{"compound": "amorphous HfO2 with 6.7 OH/nm²", "system": "(cyclopentadienyl)tris(dimethylamido)hafnium adsorbed, 1.19 nm² periodic slab model", "method": "transition-state theory on r2SCAN+rVV10", "remark": "not checked against measurements; includes a rearrangement of the surface; one patch of a glass that a learned potential made", "Arrhenius activation energy for molecular desorption (250 °C) [eV]": 1.65, "log10 of the frequency factor for molecular desorption in s⁻¹ at 250 °C": 23.6, "log10 of the molecular desorption rate constant in s⁻¹ at 150 °C": 3.9, "log10 of the molecular desorption rate constant in s⁻¹ at 250 °C": 7.7, "log10 of the molecular desorption rate constant in s⁻¹ at 350 °C": 10.2, "log10 of the molecular desorption rate constant in s⁻¹ at 450 °C": 12.0}
{"compound": "acid dissociation [Ga(C2H6O7P2)(OH)(H2O)3] ⇌ [Ga(C2H5O7P2)(OH)(H2O)2]⁻ + H2O + H⁺ in aqueous solution", "system": "ligand, in any protonation state: 1-hydroxyethane-1,1-diphosphonate", "method": "PBE0-D3(BJ)/SMD//B3LYP-D4 with 12 explicit outer waters", "remark": "the same calculation in ωB97M-V/SMD missed its lab check; the method's mean absolute error on like measurements is 2.2 log units", "acid dissociation exponent at 25 °C": 3.5}